DFT results

* Y2AlInN4 in I-4m2: HSEsol theoretical bandgap energy 2.56 eV
* Pb2LaTaO6 in C2/m, on the lattice of Ba2LaTaO6: PBE theoretical bandgap energy 1.92 eV
* Cr$_3$N$_4$Ta$_3$W$_2$ in P4mm, tetragonal, P = 6 GPa: PBE theoretical bandgap energy 0.00 eV
* ordered NaCl$_{0.6}$Br$_{0.4}$ in Immm, orthorhombic: HSE06@PBE theoretical bandgap energy 5.49 eV